DFT results

Crystal, Method, Energy from the start [eV]
"GaAs: GaAs with 2 N and 1 O added, and 1 As removed, in charge state +1, structure ba652e", PBEsol, -0.93